Calculated properties

formula & space group & case & functional & remark & result \\
\hline
Ti$_3$Ni$_3$Ga$_2$B & No. 38 & - & SevenNet-l3i5 (machine-learned potential) & doubtful: it relaxed to a cell whose proportions differ from the given one's by over 8% & energy of formation -0.4 eV/atom \\
cubic perovskite potassium calcium fluoride & - & - & DFT (PBEsol) & - & volume 17 Å³/atom \\
zinc blende gallium phosphide & No. 216 & biaxially strained by +1.6% in the (001) plane & PBE+D3 & - & lowest optical phonon at the zone centre (negative if imaginary) 351.5 cm⁻¹ \\
Fe$_5$Co$_4$Pd & No. 83 & -2.4% axial strain in the [110] direction & DFT (PBEsol) & - & lattice constant c 2.754 Å; density 9.052 g/cm³; mean distance to the nearest neighbour 2.416 Å; shortest distance from Pd to its first shell of neighbours 2.555 Å; longest distance from Pd to its first shell of neighbours 2.991 Å; mean transverse strain 1.112 % \\